| Formula | Space group | Case | Theory | E_f [eV] |
|---|---|---|---|---|
| ordered W0.5Mo0.5Te2 | #187 | neutral W monovacancy, 24-atom host supercell, chemical potentials taken from the elemental phases | rVV10 | 1.98 |